First-principles data

We ran hybrid DFT (HSE06) on a regular Si-Si bond with added 2 H near the interface of SiO2 on Si(001) (model 2) (1.9 Å deep in Si, measured from interface 1) (remark: one site in one model; one charge is only metastable; the defect moves or rebonds away from this site; this method missed its lab check) and found that its thermodynamic transition level ε(+2/0) relative to the Si valence band maximum is -0.76 eV and its thermodynamic transition level ε(+1/0) relative to the Si valence band maximum is -1.76 eV.